{"formula": "SiH3 on unpassivated, bare Ir(111)", "case": "associative (non-dissociative) adsorption at 0.98 nm⁻²", "xc": "RPBE", "remark": "at best metastable, as a reacted form is lower in r2SCAN+rVV10", "shortest adsorbate–surface Si–Ir distance [angstrom]": 2.42}